DFT results

## beta-gallium sesquioxide, As_O defect, charge +2, spin 1/2, on the O site with 3 Ga at a mean 1.91 Å, about C1 symmetry, nucleus: Ga with 5 O at 1.91 to 2.07 Å and 1 As at 2.48 Å, 2.48 Å from the atom with the most spin
HSE06 hybrid DFT results
remark: this charge is never the stable one
quadrupole coupling eQVzz/h of ⁶⁹Ga: -10.9 MHz
field-gradient asymmetry η: 0.74
net spin on the atom (in its Voronoi cell): 0.065 electrons
net s spin on the atom (in its PAW sphere): 0.012 electrons
net p spin on the atom (in its PAW sphere): 0.020 electrons
net d spin on the atom (in its PAW sphere): 0.012 electrons

## wurtzite gallium mononitride, B_Ga-V_Ga complex, charge -1, spin 1, about C1 symmetry, nucleus: Ga with 4 N at 1.92 to 1.95 Å, 3.98 Å from the atom with the most spin
PBEsol on HSE06 geometries results
remark: the sign means little, as η is near 1
quadrupole coupling eQVzz/h of ⁶⁹Ga: -9.83 MHz

## indium gallium zinc oxide (InGaZnO4) (No. 10), Sn_Ga-V_Zn complex, Ga and Zn ordered in rows, charge 0, spin 1/2, about C1 symmetry, nucleus: Ga with 5 O at 1.86 to 2.18 Å, 4.46 Å from the atom with the most spin
DD-PBE0 on HSE06 geometries results
remark: this charge is never the stable one
quadrupole coupling eQVzz/h of ⁶⁹Ga: 16.1 MHz
net spin on the atom (in its Voronoi cell): 0.000 electrons